DFT results

diamond cubic Si [Fd-3m], vacancy of Si next to a vacancy of Si, charge -1, spin 1/2, about Cs symmetry, nucleus: Si with 3 Si at 2.34 to 2.35 Å, 5.89 Å from the atom with the most spin / HSE06 (remark: the ground state is unsure; may not be the lowest state of this charge; may be spin-contaminated; not the lowest state that a search found) / N↑ − N↓ in the atom's Voronoi cell: -0.466 electrons / s contribution to the site's PAW-sphere spin magnetisation: -0.038 electrons / atomic p spin population ρp (PAW sphere): -0.155 electrons / Nd↑ − Nd↓ in the atom's PAW sphere: 0.002 electrons
4H-silicon carbide [P6₃mc, No. 186], titanium substituting for silicon (TiSi), 4H polytype, charge -1, spin 1/2, on the quasi-cubic site of Si, about C1 symmetry, nucleus: Si with 4 C at 1.84 to 1.91 Å, 3.02 Å from the atom with the most spin / r²SCAN on HSE06 geometries (remark: not fully relaxed; sensitive to the k-mesh) / N↑ − N↓ in the atom's Voronoi cell: 0.011 electrons